DFT results

| formula | symmetry | system | method | result |
|---|---|---|---|---|
| Mn15FeV4N20 | P4/m | compare: mixture | RPBE | V_RPBE 9.21 Å3/atom; ΔE_f (RPBE) -0.220 eV per atom; maximum local magnetic moment (RPBE) 3.02 Bohr magnetons |
| Ge3Se5 | P-3m1 | (10-11) surface | DFT-PBEsol | surface energy γ 0.30 J m⁻² |